Simulation summary

Q: What does WC give for ZrTa2C3 (10-10) (P-3m1) (11.0 Å slab)?
A: The vacuum work function is 4.08 eV.

Task: estimate the vdW-DF2 result for La3ScGe3 (11-20) (P-6m2) (7.0 Å slab).
Answer: vacuum work function 3.24 eV

Q: What does PBEsol give for VCoCu (010) (Imm2) (3.5 Å slab)?
A: The vacuum work function is 4.57 eV.

Task: estimate the LDA result for the (100) surface of NbSiAs (P4/nmm) (7.0 Å film).
Answer: vacuum work function 4.73 eV

Q: What does SCAN give for epsilon-cobalt monosilicide (001) (13.2 Å slab)?
A: The vacuum work function is 4.61 eV.
In experiments on CoSi (P213), the work function is 4.87 eV (polycrystal).

Task: estimate the PBEsol result for PdNiGeSi (110) (Pmm2) (4.6 Å slab).
Answer: vacuum work function 4.82 eV

Q: What does PBE give for a (10-10)-cut slab of AuCuSn2 (thickness ≈ 7 Å, In substituted for the outermost Sn)?
A: The vacuum work function is 3.65 eV.

Q: What does LDA give for IrCuAl4 (100) (I422) (6.1 Å slab)?
A: The vacuum work function is 4.48 eV.

Task: estimate the PBEsol result for TiHfCN (11-20) (R3m) (9.4 Å slab).
Answer: vacuum work function 3.39 eV

Task: estimate the LDA result for CSi2 (010) (C2/m) (9.7 Å slab).
Answer: vacuum work function 4.77 eV

Task: estimate the PBE result for TaAl (10-10) (R-3m) (6.8 Å slab).
Answer: vacuum work function 4.16 eV

Task: estimate the r²SCAN result for Sc2Ni2Sn (100) (P4/mbm) (7.1 Å slab).
Answer: vacuum work function 3.43 eV

Q: What does PBE+D3(BJ) give for a sheet of CuSnO2 (P4mm) (3 layers) (remark: doubtful: the k-mesh, or the interpolation on it, may be too coarse)?
A: The vacuum work function is 4.95 eV.

Task: estimate the r²SCAN result for dicobalt silicide (100) (Pnma) (9.6 Å slab) (remark: doubtful).
Answer: vacuum work function 4.37 eV

Q: What does r²SCAN give for a (111)-cut slab of NbZn3 (slab thickness of about 9 Å)?
A: The vacuum work function is 4.26 eV.

Q: What does PBE give for Ti2PtNiSi2 (010) (P21/m) (3.7 Å slab)?
A: The vacuum work function is 4.49 eV.

Task: estimate the PBE result for Ti3CoPd2Ge3 (110) (Amm2) (7.1 Å slab).
Answer: vacuum work function 4.14 eV

Task: estimate the LDA result for the (110) surface of NbP (I41md) (5.9 Å film).
Answer: vacuum work function 4.16 eV

Q: What does rev-vdW-DF2 give for an atomically thin sheet of GeBiSbTe4 (R3m) (2-layer) (remark: doubtful)?
A: The vacuum work function is 5.38 eV.

Q: What does PBEsol give for the (10-10) surface of PdNiSi (P-62m) (21.1 Å film)?
A: The vacuum work function is 4.82 eV.

Task: estimate the r²SCAN result for lanthanum dodecaboride (001) (Fm-3m) (3.8 Å slab).
Answer: vacuum work function 4.95 eV

Task: estimate the revPBE result for the (101) surface of Ta2Si (I4/mcm) (9.7 Å film).
Answer: vacuum work function 3.86 eV

Task: estimate the PBE result for orthorhombic manganese phosphide (001) (5.8 Å slab).
Answer: vacuum work function 5.05 eV

Q: What does PBEsol give for ordered Ta0.5Nb0.5Al3 (010) (C2/m) (3.8 Å slab)?
A: The vacuum work function is 4.25 eV.